Computed values

We ran harmonic transition-state theory on RPBE//rev-vdW-DF2 on the reaction CH3C(C)CH3* → CH3C(C)CH2* + H* on Ru(10-11) and found that its 200 °C forward rate constant, log10(k/s⁻¹) is 8.9, its 300 °C forward rate constant, log10(k/s⁻¹) is 9.5, its 400 °C forward rate constant, log10(k/s⁻¹) is 10.0 and its log10 of the reverse rate constant in s⁻¹ at 300 °C, per site at unit coverages is 7.3.
We ran harmonic transition-state theory on optB88-vdW//rev-vdW-DF2 on Al(CH$_{3}$)$_{3}$Br* dissociation to Al(CH$_{3}$)$_{3}$* + Br* at the (110) surface of molybdenum (remark: the same calculation in rev-vdW-DF2 missed its lab check on barriers; an adsorbate has partly split; a pose with a barely broken bond is lower; the path may rise further; only an estimate, as no saddle converged; further bonds break past the saddle) and found that its 200 °C forward rate constant, log10(k/s⁻¹) is 11.8, its 300 °C forward rate constant, log10(k/s⁻¹) is 11.8 and its 400 °C forward rate constant, log10(k/s⁻¹) is 11.9.